First-principles data

formula & space group & system & method & computed largest Eg near the Fermi energy [eV] & computed E_gap (HOMO-LUMO) [eV] \\
\hline
GeSi4C5 & C2 & - & rev-vdW-DF2 & 0.863 & 0.863 \\
InGa2AlP4 & P3m1 & neutral Al vacancy, 32-atom cell & HSE06 & 1.295 & 0.000 \\